Calculated properties

SiOF2 in Pnna, #52 by r2SCAN+rVV10 -> average Si Bader charge 3.37 e, average O Bader charge -1.66 e, average F Bader charge -0.86 e
MgCu14Si in Amm2 by DFT (r2SCAN) -> plasma energy 5.80 eV, root-mean-square Fermi velocity 6.92 ×10⁵ m/s, product of resistivity and mean free path 10.9 ×10⁻¹⁶ Ω m², smallest principal plasma frequency 5.45 eV, maximum plasma energy ħω_p 6.16 eV, ρ0λ along the best axis 9.93 ×10⁻¹⁶ Ω m²
YTi2TaO8 in C2/m by DFT (r2SCAN) -> average Y Bader charge 2.27 e, average Ti Bader charge 2.35 e, average Ta Bader charge 3.05 e, average O Bader charge -1.25 e
TaMoMn4 in F-43m, #216 by DFT (r2SCAN) -> plasma energy 1.70 eV, root-mean-square Fermi velocity 1.22 ×10⁵ m/s, product of resistivity and mean free path 22.6 ×10⁻¹⁶ Ω m²